clean Pt(111) single-crystal surface, ordered monolayer of the phosphonic acid C4H11O3P (R-PO(OH)2 → RPO3* + H2, R = butyl) by BEEF-vdW on rev-vdW-DF2 geometries (remark: this kind of calculation missed its lab check) -> most favourable monolayer density in terms of energy per molecule (of 3.75, 4.28 and 5) 3.75 molecules/nm²
2H-molybdenum(IV) selenide (space group P6$_{3}$/mmc), barium on the molybdenum site (BaMo) by r²SCAN+rVV10 (remark: this charge state isn't settled) -> nearest-neighbor Ba-Se distance (charge state -3) 2.88 Å, distance of the Ba atom from the lattice site, charge -3 0.04 Å
amorphous InZnO_x (In/Zn = 5/1), O atom (bonded to 2 In and 1 Zn; to 2 In and 2 Zn without the defect; 2.74 Å from the defect) at an O vacancy holding one H (charge +1; as H on metal; the missing O was bonded to 4 In; nearest metals In at 2.0 Å, In at 2.3 Å, In at 2.5 Å, In at 2.9 Å and Zn at 3.4 Å) by DFT-r2SCAN (remark: such values missed their lab check; a learned potential made the glass) -> ¹⁷O quadrupolar coupling constant C_Q 4.43 MHz, quadrupolar asymmetry parameter η$_{Q}$ 0.26
alpha-quartz SiO2 (space group P3221), Mg on Si's site next to interstitial Li, net spin 1 μB at charge 0 and 0 μB at charge -1 by DFT-HSE06 -> mass-weighted lattice relaxation ΔQ between the 0 and -1 charge states 2.13 amu^½ Å, peak atomic displacement for the 0/-1 charge-state pair 0.19 Å
(0001)-oriented wurtzite-type Zn$_{0.67}$Mg$_{0.33}$O between N-terminated WN(0001) electrodes at zero bias, film thickness: 8 cation planes, alloy order: zigzag minority-cation chains, electrodes: NiAs-type WN strained to the film, interfaces: abrupt, single domain by RPBE on r²SCAN+rVV10 geometries (remark: the same calculation in r2SCAN+rVV10 missed its lab check; an electrode reconstructed; carriers spilled into the film in r2SCAN+rVV10, so barriers and fields reflect a pinned band edge, not the interface; includes any change in the interface's bonding) -> n-type Schottky barrier for P away from the electrode relative to P toward it 0.49 eV
W(NtBu)2(NMe2)2 adsorbed on bare Si0.5Ge0.5(100), with buckled dimers (p(2×2)), non-dissociative adsorption, θ = 0.41 nm⁻² by r²SCAN+rVV10 (remark: partly dissociated, with a bond stretched by over 18%; one random arrangement of the alloy) -> vacuum level shift upon adsorption -1.09 eV
amorphous In-Ga-Zn oxide (In:Ga:Zn = 1:2:1), metal with a share of the trapped electrons at interstitial H (charge -1; with two electrons trapped on metals) by DFT-r2SCAN (remark: such values missed their lab check, which had only other elements; a learned potential made the glass; some sites may ionize in a larger cell; most sites include a lasting rearrangement of the glass; most sites are probably less stable than at charge +1) -> average absolute ¹¹⁵In quadrupole coupling constant C_Q for the 4 sites where In is bonded to 5 O 324 MHz
tantalum diboride (TaB$_{2}$) (space group P6/mmm), molybdenum diffusion via vacancies, substitutional on the Ta site, paired with V_Ta by DFT-r2SCAN (remark: not checked against measurements; the ideal crystal is unstable in this method) -> impurity–vacancy binding energy (positive if attractive) 0.02 eV
isolated Rh atom dissolved in sp²-bonded a-BN, charge state q = 0, lowest-energy site per supercell, averaged over supercells by PBEsol on r²SCAN geometries (remark: not checked against measurements; the glass is a bond-switching model; the guest binds to a flaw of the glass in some cells; the glass settled further in some cells) -> E$_{sol}$ vs. bulk Rh 1.52 eV, solution energy relative to a free Rh atom -5.15 eV
hexagonal germanium(IV) oxide, cadmium on the germanium site (CdGe) by DFT-r2SCAN -> no. of unpaired e⁻ (charge +4) 0.0, no. of unpaired e⁻ (charge +3) 1, no. of unpaired e⁻ (charge +2) 0.0, no. of unpaired e⁻ (charge 0) 0.0, no. of unpaired e⁻ (charge -1) 1, no. of unpaired e⁻ (charge -2) 0.0
hydroxylated bixbyite Y2O3(111), with 3.1 bridging OH per nm², C atom (in C2H6Al; bonded to 3 H and Al; C-Al 1.97 Å) of the adsorbed product of the step O-H* + AlMe3 → O-AlMe2* + CH4, coverage 0.52 per nm² by HSE06 ΔSCF on r²SCAN+rVV10 geometries (remark: not checked against measurements; the product may have lower forms) -> C 1s BE shift from the vapor-phase AlMe3 value for C with bonds to 3 H and Al -2.49 eV
wurtzite gallium mononitride, beryllium interstitial defect next to aluminum on the gallium site (Be$_{\mathrm{i}}$–Al$_{\mathrm{Ga}}$), charge +2, Cs symmetry, local vibrational mode: the 2nd highest of 10 found about its light atoms by PBEsol at r²SCAN's lattice (remark: further local modes may be missing) -> harmonic frequency ω 809 1/cm
amorphous InGaZnO$_{4}$ with a surface OH density of 6.9 nm⁻², those unreacted O-H bonds that were held in place (6 per cell) around the step O-WF5* + H2O → O-WF4(OH)* + HF (earlier: WF6 binds at O-H and loses F as HF), cell covering 1.2 square nanometres by finite-field PBEsol (remark: not checked against measurements; one small patch, and a learned potential made the glass; each bond is taken as a local mode) -> total IR intensity of their stretching modes before the reaction step (electric field normal to the surface) 175 km/mol
the aqueous cleavage of the Si-O bond of SiF3-OSi(OH)3 (a cluster model of SiO2) by OH⁻, 2 further explicit waters, etchant at 1 mol/L, associative path by ωB97M-V/C-PCM//B3LYP-D4 (remark: this method missed its lab check; the change with temperature is unreliable) -> base-10 logarithm of the per-bond Eyring rate in s⁻¹ at 80 °C and an etchant concentration of 1 mol L⁻¹ 1.3
SiC (space group P63mc), cleavage on the (0001) plane, wurtzite structure by DFT-r2SCAN (remark: this method missed its lab check; may depend on the slab's thickness; leaves out plastic flow and lattice trapping) -> mode I Griffith fracture toughness 1.87 MPa m^0.5
interstitially incorporated Ge close to where the HfO$_{2}$/SiO$_{2}$ stack meets a strained Si$_{0.75}$Ge$_{0.25}$(001) layer pseudomorphic to Si, 2.3 Å into the amorphous SiO2 from interface 4, the lower (001) face of Si0.75Ge0.25 against SiO2, bonded to 3 O at charge +2, bonded to 1 H + 1 O + 1 Si at charge 0 by DFT-HSE06 (remark: one site in one model; one charge is only metastable; the defect moves or rebonds away from this site; this method missed its lab check; includes rebonding) -> vertical charge transition level above the Si$_{0.75}$Ge$_{0.25}$ VBM (charge +1 → 0) 1.14 eV, Franck-Condon shift in the final state of the +1 → 0 charge transition 1.91 eV, 1D configuration coordinate offset ΔQ, charge states +1/0 14.1 amu^½ Å
fluorinated monoclinic HfO2(-111), with 18.3 F per nm², reaction Hf(CF3COO)2* + F* + CF3COOH(g) → Hf(CF3COO)3* + HF(g) at a top Hf atom (originally bonded to 6 F; already out on the surface, 6.3 Å from its lattice site), in a rebuilt form of the surface, 1.31 nm² cell by HSE06-D3(BJ)//r²SCAN+rVV10 (remark: not checked against measurements; includes a rearrangement of the surface; the surface has many rebuilt forms, and lower ones may exist; the surface is metastable, as it has a lower form) -> reaction energy of the ligand's uptake -0.25 eV
the product complex of the gas-phase ligand exchange TiHCl3 + AlH3 → TiH2Cl2 + AlH2Cl, singlet by ωB97X-D3(BJ) -> Al–Cl distance (bond formed in the reaction) 2.09 Å, Mayer bond order of the Al–Cl bond formed in the reaction 1.18
sinoite (disilicon dinitride oxide), oxygen antisite on the nitrogen site next to fluorine on the oxygen site (ON–FO), charge +1, spin 1/2, about C1 symmetry, nucleus: F with 1 Si at 1.66 Å, part of the defect, 2.15 Å from the atom with the most spin by DFT-HSE06 (remark: this charge is never the stable one) -> net spin within the atom's Voronoi cell 0.122 electrons, site-projected net spin of s character (PAW sphere) 0.010 electrons, spin-up minus spin-down p occupation in the atom's PAW sphere 0.057 electrons
breakdown of SiH(CH$_{3}$)$_{3}$* into SiH(CH$_{3}$)$_{2}$* and CH$_{3}$* on an Ir(111) surface carrying a preadsorbed Cl layer of 7.8 atoms per nm², 1.03 nm² of surface per periodic cell by rev-vdW-DF2 (remark: the saddle has no imaginary mode on a rigid slab; the layer rearranges into a higher form than its reference, and a lower one may exist; the search may have missed a lower arrangement of the layer; the saddle is mainly another motion than the bond's breaking) -> d(C–Si) at the transition state for the bond being cleaved 3.10 Å, net adsorbate charge at the transition state from Bader analysis 0.42 e, ΔE$_{ZPE}$‡ for the forward reaction 0.01 eV
tetragonal SrTiO3 (space group I4/mcm), Pt on Ti's site, charge +1, spin 1/2, about C1 symmetry, nucleus: Sr with 12 O at 2.64 to 2.86 Å, 3.38 Å from the atom with the most spin by r²SCAN on HSE06 geometries (remark: some of the distortion may be the host's own) -> C$_{Q}$(⁸⁷Sr) 8.32 MHz, net spin within the atom's Voronoi cell 0.001 electrons
α-Al2O3 (space group R-3c), Ca on Al's site next to Zn on Al's site, charge -1, spin 1/2, about C1 symmetry, nucleus: Al with 6 O at 1.82 to 1.97 Å, 1.97 Å from the atom with the most spin by DFT-HSE06 (remark: the isotropic part lacks core polarization) -> a$_{iso}$(²⁷Al) -16.0 MHz, ²⁷Al anisotropic hyperfine constant b (A∥ = a + 2b) 0.55 MHz
reaction of Ta(CH$_{3}$)$_{3}$Cl$_{2}$ with HCOOH to form Ta(HCOO)(CH$_{3}$)$_{3}$Cl and HCl in the gas phase by transition-state theory with Eckart tunneling on ωB97M-V//ωB97X-D3(BJ) (remark: this method missed its lab check on rates) -> log10 k at 100 °C (high-pressure limit, k in cm³ molecule⁻¹ s⁻¹) -15.4, log10 k at 200 °C (high-pressure limit, k in cm³ molecule⁻¹ s⁻¹) -15.3, log10 k at 300 °C (high-pressure limit, k in cm³ molecule⁻¹ s⁻¹) -15.2, log10 k at 400 °C (high-pressure limit, k in cm³ molecule⁻¹ s⁻¹) -15.1
crystalline GaAlAs$_{2}$ (P-4m2) with 6.8×10²⁰ cm⁻³ of Be impurities at 6.25% Ga-site occupancy, neutral dopants arranged periodically in an ordered alloy, fixed undoped r2SCAN cell, without spin-orbit interaction by HSE06 on r²SCAN geometries (remark: not checked against measurements) -> number of delocalised holes introduced per dopant 1, calculated undoped band-gap energy E$_{g0}$ 1.825 eV